First-principles data

* wurtzite-type Al₀.₇₅Sc₀.₂₅N with lutetium substituted on 12.5% of the cation sites, stress-free, one quasi-random Al30Sc12Lu6N48 cell, single domain: DFT-LDA (remark: not checked against measurements) C11 290 GPa, C12 159 GPa, C13 139 GPa, C33 183 GPa, C44 101 GPa